Ni in Fm-3m, no. 225, kink in a close-packed, triangular-microfaceted step of type B bounding the (111) terrace, modeled as a stepped and kinked (9 11 5) surface, not reconstructed, inter-kink distance = 6.1 Å, terrace width = 7.1 Å; LDA on rescaled PBEsol geometries (remark: the same calculation in r2SCAN+rVV10 missed its lab check); kink formation energy 240 meV; mean distance between thermal kinks (estimated at 25 °C for independent kinks) 1400 nm; mean distance between thermal kinks (estimated at 200 °C for independent kinks) 44 nm; mean distance between thermal kinks (estimated at 400 °C for independent kinks) 7.9 nm
Pt in Fm-3m, no. 225, kink in a close-packed, triangular-microfaceted step of type B bounding the (111) terrace, modeled as a stepped and kinked (13 15 7) surface, not reconstructed, inter-kink distance = 9.7 Å, terrace width = 8.0 Å; r2SCAN+rVV10 on rescaled PBEsol geometries (remark: this method missed its lab check; not converged with the slab's thickness or the k-mesh); kink formation energy 310 meV; mean distance between thermal kinks (estimated at 25 °C for independent kinks) 24000 nm; mean distance between thermal kinks (estimated at 200 °C for independent kinks) 270 nm; mean distance between thermal kinks (estimated at 400 °C for independent kinks) 29 nm